Calculated properties

1. Au14CuGe (space group Amm2), neutral germanium on the gold site (site 4 of 7), 32-atom supercell, referenced to the pure elements: GGA-PBEsol E_f 0.16 eV
2. Ti6FeIn2 (space group P-62m), neutral Fe-on-In antisite, 27-atom cell, from the pure elements: r²SCAN E_f 1.45 eV